First-principles data

Si0.5Ge0.5(100)-(2×1) slab whose dimer atoms each carry one H, F atom (in F2N; bonded to N; one of 2 alike) of reacted NF3 (split into F2N (on Ge) and F (on Si)), surface concentration Γ = 0.82 nm⁻² by HSE06 ΔSCF on r²SCAN+rVV10 geometries (remark: one random arrangement of the alloy; other products may be lower; less sure, as electrons probably drifted into a level that the hole pulls down) -> core-level F 1s binding energy (from the vacuum level of the adsorbate-free surface, calibrated to one measured line) 690.39 eV
hydroxylated MgO(111), with 13.1 bridging OH per nm², F atom (bonded to 3 Mg of the surface; accepting an H bond from O) of reacted HF (split into F (on Mg) and H2O (with OH from the slab, with no bond to the surface)), coverage 1.09 per nm² by r²SCAN ΔSCF on r²SCAN+rVV10 geometries (remark: its lab check passed, but had no case like this; other products may be lower) -> core-level F 1s binding energy (from the vacuum level of the adsorbate-free surface, calibrated to one measured line) 688.21 eV
pristine TiN(100), F atom (bonded to Ti of the surface; one of 3 alike) of reacted NF3 (split into N (on N and Ti) and 3 × F (on Ti)), surface concentration Γ = 0.86 nm⁻² by PBEsol ΔSCF on r²SCAN+rVV10 geometries (remark: its lab check passed, but had no case like this; other products may be lower) -> core-level F 1s binding energy (from the Fermi level, calibrated to one measured line) 683.91 eV
monoclinic HfO2(-111) fluorinated to 18.3 F atoms/nm², surface F atom (bonded to Hf; 0.5 Å below the adsorbate-free surface's top heavy atom) beside intact adsorbed hexafluoroacetylacetone (enol), surface concentration Γ = 0.76 nm⁻² by HSE06 ΔSCF on r²SCAN+rVV10 geometries (remark: its lab check passed, but had no case like this; the surface is metastable, as it has a lower form; a bond of the surface opens) -> core-level F 1s binding energy (from the vacuum level of the adsorbate-free surface, calibrated to one measured line) 691.20 eV
O-precovered Ru(0001) (0.25 ML, hcp sites, 2×2), F atom (bonded to Si, and to Ru of the surface) of intact adsorbed SiMe3F, surface concentration Γ = 0.99 nm⁻² by r²SCAN ΔSCF on r²SCAN+rVV10 geometries (remark: its lab check passed, but had no case like this) -> core-level F 1s binding energy (from the Fermi level, calibrated to one measured line) 686.14 eV
hydroxylated m-ZrO2(-111) at a bridging OH coverage of 4.5 nm⁻², F atom (bonded to Zr of the surface; one of 2 alike) of reacted XeF2 (split into Xe (with no bond to the surface) and 2 × F (on Zr)), surface concentration Γ = 0.75 nm⁻² by HSE06 ΔSCF on r²SCAN+rVV10 geometries (remark: its lab check passed, but had no case like this; other products may be lower) -> core-level F 1s binding energy (from the vacuum level of the adsorbate-free surface, calibrated to one measured line) 688.15 eV
all-amorphous Al2O3-on-InGaZnO4 stack, added F atom (bonded to 1 Ga at 1.91 Å and 1 Zn at 2.09 Å with an angle of 115°; 2.3 Å into the amorphous InGaZnO4 from the interface) at an O vacancy with added F (charge +1; 2.3 Å into the amorphous InGaZnO4 from the interface) in a stack by HSE06 ΔSCF (remark: atoms' shifts narrowly missed their lab check; one small model of the interface) -> core-level F 1s binding energy (from the valence band maximum of amorphous InGaZnO4, calibrated to one measured line) 682.97 eV
non-crystalline Si3N4 functionalized with NH2 at 4.3 groups/nm² and NH at 4.3 groups/nm², F atom (bonded to B; one of 3 alike) of intact adsorbed BF3, surface concentration Γ = 0.86 nm⁻² by HSE06 ΔSCF on r²SCAN+rVV10 geometries (remark: its lab check passed, but had no case like this; one small patch, and a learned potential made the glass; the surface is metastable, as it has a lower form) -> core-level F 1s binding energy (from the vacuum level of the adsorbate-free surface, calibrated to one measured line) 690.04 eV
hydroxylated α-Al2O3(0001) surface with 15.3 bridging OH groups per nm², F atom (in F4HMoO; bonded to Mo) of the adsorbed product of the step O-MoF5* + H2O → O-MoF4(OH)* + HF (earlier: MoF6 binds at O-H and loses F as HF), surface concentration Γ = 0.73 nm⁻² by r²SCAN ΔSCF on r²SCAN+rVV10 geometries (remark: its lab check passed, but had no case like this; the product may have lower forms; less sure, as electrons probably drifted into a level that the hole pulls down) -> core-level F 1s binding energy (from the vacuum level of the adsorbate-free surface, calibrated to one measured line) 688.77 eV
2×1-reconstructed Si(100) slab with both atoms of every dimer singly F-terminated, surface F atom (bonded to Si of the adsorbate; 0.5 Å above the adsorbate-free surface's top heavy atom) beside reacted SiHMe3 (split into C3H9FSi (with F from the slab, with no bond to the surface) and H (on Si)), surface concentration Γ = 0.85 nm⁻² by HSE06 ΔSCF on r²SCAN+rVV10 geometries (remark: its lab check passed, but had no case like this; other products may be lower) -> core-level F 1s binding energy (from the vacuum level of the adsorbate-free surface, calibrated to one measured line) 691.57 eV
am-SiO2 with a surface OH concentration of 4.1 per nm², F atom (in F2Si; bonded to Si; one of 2 alike) of reacted SiF2 (inserted into a surface Si-O bond), surface concentration Γ = 0.69 nm⁻² by PBEsol ΔSCF on r²SCAN+rVV10 geometries (remark: its lab check passed, but had no case like this; one small patch, and a learned potential made the glass; the surface is metastable, as it has a lower form; other products may be lower) -> core-level F 1s binding energy (from the vacuum level of the adsorbate-free surface, calibrated to one measured line) 692.27 eV
bare Ir(111), F atom (bonded to Ti, and to Ir of the surface; one of 2 alike) of intact adsorbed TiF4, coverage 0.98 per nm² by RPBE ΔSCF on r²SCAN+rVV10 geometries (remark: its lab check passed, but had no case like this) -> core-level F 1s binding energy (from the Fermi level, calibrated to one measured line) 683.37 eV
clean (010) face of orthorhombic NiSi (Pnma, shortest axis b), F atom (bonded to Si of the surface; one of 2 alike) of reacted octafluorocyclobutane (split into C4F6 (with no bond to the surface) and 2 × F (on Si)), surface concentration Γ = 0.89 nm⁻² by PBEsol ΔSCF on r²SCAN+rVV10 geometries (remark: its lab check passed, but had no case like this; the thin slab distorts; the surface is metastable, as it has a lower form; other products may be lower) -> core-level F 1s binding energy (from the Fermi level, calibrated to one measured line) 685.03 eV
pristine NiAl(110), F atom (bonded to Al and Ni of the surface; one of 2 alike) of reacted SF4 (split into S (on Al and Ni), 2 × F (on Al and Ni) and 2 × F (on Al)), surface concentration Γ = 1.08 nm⁻² by PBEsol ΔSCF on r²SCAN+rVV10 geometries (remark: its lab check passed, but had no case like this; other products may be lower) -> core-level F 1s binding energy (from the Fermi level, calibrated to one measured line) 684.23 eV
clean (001)-oriented C54 TiSi2 surface, F atom (in C4F5; bonded to C; F-C 1.33 Å) of reacted octafluorocyclobutane (split into F (on Ti), C4F5 (on Ti) and 2 × F (on Si and Ti)), surface concentration Γ = 0.64 nm⁻² by RPBE ΔSCF on r²SCAN+rVV10 geometries (remark: its lab check passed, but had no case like this; the thin slab distorts; the surface is metastable, as it has a lower form; other products may be lower) -> core-level F 1s binding energy (from the Fermi level, calibrated to one measured line) 687.04 eV
SiO2 on Si(001), added F atom (bonded to 1 Si at 1.57 Å; 3.9 Å into the amorphous SiO2 from the interface) at an O dangling bond (backed by one Si) with F in place of the O (charge 0; 3.9 Å into the amorphous SiO2 from the interface) in a stack by r²SCAN ΔSCF on HSE06 geometries (remark: atoms' shifts narrowly missed their lab check; one small model of the interface) -> core-level F 1s binding energy (from the valence band maximum of Si, calibrated to one measured line) 686.82 eV
Mo(110), with half a layer of O in threefold hollows (2×1), F atom (bonded to W; one of 4 alike) of intact adsorbed WF6, coverage 0.89 per nm² by RPBE ΔSCF on r²SCAN+rVV10 geometries (remark: its lab check passed, but had no case like this) -> core-level F 1s binding energy (from the Fermi level, calibrated to one measured line) 684.33 eV
pristine Cu(111), F atom (bonded to 2 Cu of the surface; one of 3 alike) of reacted SF6 (split into F3S (with no bond to the surface) and 3 × F (on Cu)), surface concentration Γ = 1.14 nm⁻² by r²SCAN ΔSCF on r²SCAN+rVV10 geometries (remark: its lab check passed, but had no case like this; other products may be lower) -> core-level F 1s binding energy (from the Fermi level, calibrated to one measured line) 683.20 eV
bare CoSi2(111), ending in a Si-Co-Si trilayer, F atom (bonded to C; F-C 1.34 Å; one of 2 alike) of intact adsorbed hexafluorobutadiene, coverage 0.91 per nm² by PBEsol ΔSCF on r²SCAN+rVV10 geometries (remark: its lab check passed, but had no case like this; at best metastable, as a reacted form is lower) -> core-level F 1s binding energy (from the Fermi level, calibrated to one measured line) 686.49 eV
gaseous hafnium tetrafluoride (HfF4), F atom (bonded to Hf; one of 4 alike), one molecule in free space by PBEsol ΔSCF on r²SCAN+rVV10 geometries (remark: its lab check passed, but lacked some of these elements) -> core-level F 1s binding energy (from the vacuum level, calibrated to one measured line) 692.62 eV, core-level F 1s binding-energy shift (relative to F bonded to H in gaseous HF) -1.69 eV
amorphous InGaZnO4 with 6.9 OH per nm², F atom (bonded to Mo; accepting an H bond from O; one of 4 alike) of intact adsorbed MoF6, coverage 0.86 per nm² by PBEsol ΔSCF on r²SCAN+rVV10 geometries (remark: its lab check passed, but had no case like this; one small patch, and a learned potential made the glass; the surface is metastable, as it has a lower form; at best metastable, as a reacted form is lower; a bond of the surface opens) -> core-level F 1s binding energy (from the vacuum level of the adsorbate-free surface, calibrated to one measured line) 689.46 eV